First-principles data

formula & symmetry & case & theory & remark & result \\
\hline
MnFe₂PdNi₂ & P4mm, no. 99 & - & r2SCAN & - & N(E) within ~0.2 eV of EF 0.589 states/eV per atom; degree of spin polarisation around EF -55.44 %; largest local spin magnetic moment μ_spin 3.746 μ_B \\
FePt2 & I4/mmm & (110) surface, 9.6 Å film & HSEsol & - & N(E) within ~0.2 eV of EF 0.348 states/eV per atom; degree of spin polarisation around EF -22.14 %; largest local spin magnetic moment μ_spin 3.705 μ_B \\
MnAuZn₂(100) surface & I4̄m2, no. 119 & 4.0 Å thick film & HSE06 & - & N(E) within ~0.2 eV of EF 0.326 states/eV per atom; largest local spin magnetic moment μ_spin 4.577 μ_B \\
VFeGa & - & (110) film, about 10 Å thick, with Zn for the outermost Ga & PBEsol & - & N(E) within ~0.2 eV of EF 0.846 states/eV per atom; degree of spin polarisation around EF 7.43 % \\
Zr₄CuC₂N(112̄0) surface & R3̄m, no. 166 & 8.2 Å thick film & r2SCAN & - & N(E) within ~0.2 eV of EF 0.409 states/eV per atom \\
MgHf₄Zn₅ & P4/mmm, no. 123 & - & r2SCAN & - & N(E) within ~0.2 eV of EF 0.389 states/eV per atom \\
Au₃Sn₂Sb₂(110) surface & C2/m, no. 12 & 4.0 Å thick film & r2SCAN & doubtful & N(E) within ~0.2 eV of EF 0.451 states/eV per atom \\
Ti6CN2O3 & C2/m & (100) surface, 6.4 Å film & HSE06 & - & N(E) within ~0.2 eV of EF 0.359 states/eV per atom \\
Ba₂InTe₄(100) surface & P2₁/m, no. 11 & 7.8 Å thick film & PBEsol & - & N(E) within ~0.2 eV of EF 0.097 states/eV per atom \\
AlB2-type TaB2 & P6/mmm & (10-11) surface, 12.4 Å film & HSE06 & - & N(E) within ~0.2 eV of EF 0.181 states/eV per atom \\
ScZr₂Bi(001) surface & Cmcm, no. 63 & 4.3 Å thick film & r2SCAN & - & N(E) within ~0.2 eV of EF 1.200 states/eV per atom \\
Ca₄AuSnN₂(110) surface & Amm2, no. 38 & 4.3 Å thick film & v2-sregTM & - & N(E) within ~0.2 eV of EF 0.478 states/eV per atom \\